Calculated properties

ordered Ge<sub>0.75</sub>Si<sub>0.25</sub> (Pmma), point defect Sb<sub>Ge</sub> (site 1 of 3), 1 out of 24 by PBEsol (remark: doubtful) -> energy of substitution 0.86 eV
Ca<sub>2</sub>Ge<sub>3</sub>MgZn<sub>4</sub> (P-4m2), point defect In<sub>Mg</sub>, 1 out of 4 by PBEsol -> energy of substitution 0.18 eV
BeCN<sub>2</sub> (I-4m2) by PBEsol -> calculated smallest direct gap 4.000 eV
NpP (Pm-3m) by LDA+SOC -> calculated bandgap energy 0.00 eV
CoTaTe<sub>2</sub> (P2<sub>1</sub>/c), 2D slab, layer count 2 by HSEsol -> work function φ 4.68 eV
Al<sub>5</sub>Co<sub>4</sub>V (P4/mmm), (110) slab, 7.9 Å thick by PBEsol -> work function φ 4.79 eV
V4Co5 (I4/mmm), (100) surface, 7.6 Å film by PBEsol -> density of states N(E) averaged over approximately E<sub>F</sub> ± 0.2 eV 1.202 states/eV per atom
Ag2SrGeSi (I4mm, No. 107), (100) facet, 4.4 Å film by HSE06 -> work function φ 3.26 eV
Al<sub>4</sub>Cu<sub>2</sub>NiRh (Amm2), point defect Vac<sub>Rh</sub><sup>0</sup>, 32-atom supercell, elemental reference states by LDA (remark: doubtful: it includes the strain energy of another functional's geometry) -> E<sub>form</sub> 2.27 eV
Ga<sub>3</sub>N<sub>5</sub>Sr<sub>3</sub> (P-1), point defect Vac<sub>Sr</sub><sup>0</sup> (site 3 of 3), 44-atom supercell, elemental reference states by TM (remark: doubtful: it includes the strain energy of another functional's geometry) -> E<sub>form</sub> 5.02 eV
AlNV<sub>2</sub> (R-3m), (11-20) slab, 8.6 Å thick by HSE06 -> work function φ 3.85 eV
Po<sub>2</sub>Rb<sub>3</sub>Se<sub>2</sub>Ta (Fmm2), (110) slab, 12.7 Å thick by LDA -> calculated smallest direct gap 1.499 eV